First-principles data

Task: estimate the DFT-PBEsol result for a (010)-oriented AsIn$_{3}$PSb surface [Imm2] (6.5 Å thick film).
Answer: ionization energy 4.70 eV

Task: estimate the DFT-r2SCAN result for a sheet of Sn4MgCd3O8 (remark: doubtful).
Answer: ionization energy 5.64 eV

Q: What does HSE06@PBE give for an ultrathin sheet of InSb$_{3}$Se$_{3}$Te$_{3}$ (remark: doubtful)?
A: The ionization energy is 5.53 eV.

Q: What does DFT-HSE06 give for a sheet of SnGeSb4Te4Se4?
A: The ionization energy is 5.08 eV.

Q: What does HSE06@PBE give for a (100)-oriented ordered Ge$_{0.5}$Si$_{0.5}$O$_{2}$ surface [Cmmm] (12.3 Å thick film)?
A: The ionization energy is 9.45 eV.

Task: estimate the DFT-r2SCAN result for a (100)-oriented O$_{6}$PbSrTiZr surface [I$\bar{4}$] (8.6 Å thick film).
Answer: ionization energy 6.00 eV

Task: estimate the DFT-PBEsol result for a (110)-oriented ordered Sn$_{0.25}$Si$_{0.75}$ surface [C2/m] (7.7 Å thick hydrogen-passivated film).
Answer: ionization energy 4.97 eV

Task: estimate the PBE+D3(BJ) result for an ultrathin sheet of Bi$_{2}$SeTe$_{2}$ [R3m] (2-layer stack) (remark: doubtful).
Answer: ionization energy 5.60 eV

Q: What does DFT-PBEsol give for a (110)-oriented antifluorite Mg$_{2}$Sn surface (14.3 Å thick film)?
A: The ionization energy is 3.78 eV.

Task: estimate the DFT-PBE result for an ultrathin sheet of r-BN [R3m] (1L).
Answer: ionization energy 5.82 eV

Q: What does DFT-PBEsol give for a (010)-oriented ordered Cd$_{0.5}$Zn$_{0.5}$S$_{0.5}$Se$_{0.5}$ surface [Pmc2$_{1}$] (21.1 Å thick film)?
A: The ionization energy is 5.63 eV.

Q: What does r2SCAN+D3(BJ) give for a (11$\bar{2}$0)-oriented AlAsIn$_{2}$P$_{2}$ surface [P3m1] (4.2 Å thick film)?
A: The ionization energy is 5.75 eV.

Task: estimate the optB86b-vdW result for a sheet of Bi2Te3 [R-3m] (3 layers).
Answer: ionization energy 5.06 eV
As measured, Bi2Te3 (R-3m) has an ionisation energy of 5.3 eV (photoemission threshold).

Q: What does DFT-HSE06 give for a (001)-oriented rock-salt ClCs surface (3.5 Å thick film)?
A: The ionization energy is 6.56 eV.
Experiment gives ClCs (Pm-3m) an ionisation energy of 7.71 eV (photoelectric threshold).

Task: estimate the HSE06@PBE result for the (110) surface of rock-salt BaO [Fm-3m] (6.0 Å film).
Answer: ionization energy 3.66 eV
Experiment gives BaO (Fm-3m) an ionisation energy of 5 eV (photoemission threshold).

Task: estimate the DFT-PBE result for a (0001)-oriented α-Al$_{2}$O$_{3}$ surface (6.6 Å thick film).
Answer: ionization energy 6.84 eV